Simulation summary

* 4H-SiC, P substitutional on C (P_C) (site 2 of 2), -1% (0001) epitaxial strain, dopant fraction 1/16: DFT-r2SCAN (remark: doubtful: it includes the strain energy of another functional's geometry) substitution energy 3.5 eV
* ordered Ge0.875Si0.125 (space group R3, #146), B substitutional on Si (B_Si), 1 of 4 replaced: PBEsol+D3(BJ) (remark: doubtful: it includes the strain energy of another functional's geometry) substitution energy 0.6 eV
* PtCuAl2 (space group P4mm, #99), Ni substitutional on Pt (Ni_Pt), 1 of 8 replaced: DFT-PBEsol substitution energy 0.6 eV
* WB4 (space group Immm, #71), Ta substitutional on W (Ta_W), +1.5% (001) epitaxial strain, dopant fraction 1/6: DFT-r2SCAN substitution energy 0.0 eV
* La5Pb3 (space group P6_3/mcm, #193), Sb substitutional on Pb (Sb_Pb), 1 of 12 replaced: MACE-MPA-0 (machine-learned potential) substitution energy -1.2 eV
* ordered Ta0.6Nb0.4C (space group R-3m, #166), Ti substitutional on Nb (Ti_Nb), 1 of 8 replaced: MACE-MPA-0 (machine-learned potential) substitution energy -1.0 eV
* wurtzite ZnS (space group P6_3mc, #186), P substitutional on S (P_S), 1 of 18 replaced: DFT-PBE substitution energy 2.4 eV
* Ga (space group Cmce), Al substituting for Ga, 1 in 32: DFT-PBEsol substitution energy 0.2 eV
* rock-salt TiN (space group Fm-3m), S substituting for N, 1 in 16: DFT (LDA) (remark: doubtful: it includes the strain energy of another functional's geometry) substitution energy 3.4 eV
* ordered Ga0.6Al0.4Sb (space group Cm, #8), Pb substitutional on Al (Pb_Al) (site 2 of 2), 1 of 6 replaced: DFT-PBE (remark: doubtful) substitution energy 1.1 eV
* ZnSnPAs (space group Pmm2, #25), Cu substitutional on Zn (Cu_Zn), 1 of 8 replaced: PET-MAD-S 1.6 (machine-learned potential) substitution energy 0.9 eV
* Si3C (space group P-4m2, #115), P substitutional on C (P_C), 1 of 8 replaced: LAK (remark: doubtful: it includes the strain energy of another functional's geometry) substitution energy -1.0 eV
* Ta2HfAlC2 (space group P-6m2, #187), Ga substitutional on Al (Ga_Al) (next to 6 Al and 6 Ta), 1 of 6 replaced: DFT-PBE substitution energy 0.0 eV
* W2S3Se (space group P3m1), As substituting for Se, 1 in 4: rev-vdW-DF2 substitution energy 1.6 eV
* ScGa2AlN4 (space group P-42m), Y substituting for Sc, 1 in 4: DFT-PBEsol substitution energy 1.0 eV
* ordered PbS0.5Se0.5 (space group R-3m, #166), As substitutional on S (As_S), 1 of 7 replaced: DFT-PBEsol (remark: doubtful) substitution energy 1.7 eV